First-principles data

Crystal & Space group & System & Method & Remark & Result & experiment \\
\hline
NaGeP & P3m1 & neutral Ge-on-P antisite, 72-atom cell & HSEsol & - & calculated largest spacing between adjacent energy levels near the Fermi level 0.535 eV; total spin moment ms of the cell 1 μ_B; largest local spin magnetic moment μ_spin 0.135 μ_B & - \\
cubic VCsCl₆ & No. 216 & Mo_{V}, 1 in 4 & DD-PBE0 & doubtful & calculated largest spacing between adjacent energy levels near the Fermi level 2.531 eV; calculated gap between the highest occupied and lowest unoccupied levels 2.531 eV & - \\
tetragonal CdSiP₂ (cadmium silicon phosphide) & No. 122 & Zn_{Cd}, 25% Zn & v2-sregTM & - & calculated largest spacing between adjacent energy levels near the Fermi level 1.425 eV; calculated gap between the highest occupied and lowest unoccupied levels 1.425 eV & undoped CdSiP2 (chalcopyrite, I-42d): band gap = 2.1 eV (300 K) \\
monoclinic BiTeO₃I & No. 14 & - & rMS-RPBEl & - & calculated largest spacing between adjacent energy levels near the Fermi level 2.719 eV; calculated gap between the highest occupied and lowest unoccupied levels 2.719 eV & - \\